Simulation summary

formula	space group	system	measured	functional	computed band-gap energy [eV]
zinc-blende Si0.5Ge0.5	F-43m	-	Si0.5Ge0.5 (alloy, amorphous): optical gap 1.43 eV (film, hydrogenated a-Si,Ge:H, about 50 at.% Ge, magnetron sputtered, Tauc plot)	PBE0@PBE	1.7
ordered Hg0.5Cd0.5Se(11-20) surface	P3m1	slab thickness = 8.8 Å	-	HSEsol	1.8
Sb2Se2Te	R3m	sheet, 1 layer	-	LDA	0.7
Li3Bi	P63/mmc	(10-11) surface, 11.2 Å film	bulk Li3Bi (Fm-3m): band gap 0.7 eV (thermal gap)	HSE	1.1
hexagonal Na3Sb(0001) surface	-	slab thickness = 19.1 Å	Na3Sb (hexagonal, Na3As type, P63/mmc): band gap 1.1 eV (n-type)	HSE06@PBE	1.1
HfZrO4	Cmmm	-	-	TPSS	3.8
alpha-quartz SiO2	-	-	band gap 9.0 eV (quartz, approximate)	HSE06@PBE	7.7
ordered Sc0.5In0.5N(110) surface	P4/mmm	slab thickness = 6.8 Å	-	HSE	0.8